Simulation summary

[MACE-MPA-0 (machine-learned potential)] Co2FeMn3 (P4/mmm, tetragonal): incompressibility = 150 GPa
[r2SCAN] CuGa4AlTe8 (P-42m), +3% uniaxial strain along [001]: volume = 30.9 A^3/atom